Computed values

crystal  symmetry  case  method  remark  result
Heusler TiCo2Sn  Fm-3m  -  DFT-PBEsol  doubtful  DOS within ~0.2 eV of EF 0.412 states/eV per atom; spin polarisation in the vicinity of the Fermi level 36.35 %
CoCuSbP  P3m1, No. 156  biaxially strained by +2% in the (11-20) plane, cell otherwise fixed  DFT-PBE  -  DOS within ~0.2 eV of EF 0.551 states/eV per atom; mean Fermi speed 4.790 10⁵ m/s; total energy per atom referenced to zero strain 8.309 meV per atom; ⟨σ∥⟩ (tension positive) 4.035 GPa
Ni3Zn3GaBi  Amm2, No. 38  -  DFT (r2SCAN)  -  DOS within ~0.2 eV of EF 0.449 states/eV per atom
NiAu2InSn  P3m1, No. 156  -  DFT-PBE  -  DOS within ~0.2 eV of EF 0.427 states/eV per atom
V2AlC MAX phase  -  under uniaxial strain of +3% in the [0001] direction, other dimensions fixed  DFT (r2SCAN)  -  DOS within ~0.2 eV of EF 0.562 states/eV per atom; total energy per atom referenced to zero strain 11.04 meV per atom; axial stress under uniaxial loading (tensile positive) 9.658 GPa
ordered NiSi0.25Ge0.75  Cm, No. 8  under uniaxial strain of -2.4% in the [100] direction, other dimensions fixed  DFT-PBEsol  -  DOS within ~0.2 eV of EF 0.368 states/eV per atom; total energy per atom referenced to zero strain 5.565 meV per atom; axial stress under uniaxial loading (tensile positive) -5.969 GPa
VAsBr  -  sheet  DFT-PBEsol  -  DOS within ~0.2 eV of EF 0.819 states/eV per atom; spin polarisation in the vicinity of the Fermi level -26.80 %; largest local magnetic moment (spin contribution) 0.481 μB
SnCd3Se2Te2  Pm, No. 6  with the lattice vectors of SnGe3Se2Te2  optB88-vdW  -  DOS within ~0.2 eV of EF 0.240 states/eV per atom
MoAg  Cmmm, No. 65  uniaxial [001] strain of +1%  DFT (LDA)  -  DOS within ~0.2 eV of EF 0.676 states/eV per atom; mean Fermi speed 5.657 10⁵ m/s
HfCrN2  P-6m2  on the lattice of HfMoN2  DFT-PBEsol  doubtful  DOS within ~0.2 eV of EF 0.463 states/eV per atom; mean Fermi speed 1.455 10⁵ m/s
TiWO5  Amm2, No. 38  -  DFT (LDA)  doubtful: the cell's symmetry or starting geometry may have kept it from a lower structure  DOS within ~0.2 eV of EF 0.088 states/eV per atom
NbMoSe4  -  sheet  LDA (VWN)  -  DOS within ~0.2 eV of EF 0.674 states/eV per atom
NbRh3  Pm-3m  -  DFT (r2SCAN)  -  DOS within ~0.2 eV of EF 0.526 states/eV per atom; mean Fermi speed 5.549 10⁵ m/s; G_Hill 157.9 GPa; isotropic Young's modulus in the Voigt–Reuss–Hill (VRH) scheme 397.4 GPa; elastic stiffness c11 430.4 GPa; elastic stiffness c12 195.7 GPa
ZrTiH2  Pmmm  -  RPBE  -  DOS within ~0.2 eV of EF 0.597 states/eV per atom; mean Fermi speed 2.781 10⁵ m/s; G_Hill 29.79 GPa; isotropic Young's modulus in the Voigt–Reuss–Hill (VRH) scheme 82.16 GPa
WNbMo2  C2/m, No. 12  -  DFT (LDA)  -  DOS within ~0.2 eV of EF 0.459 states/eV per atom; mean Fermi speed 7.461 10⁵ m/s
ZrSi3C4  Pm, No. 6  at a pressure of 3 GPa  DFT-PBEsol  -  DOS within ~0.2 eV of EF 0.243 states/eV per atom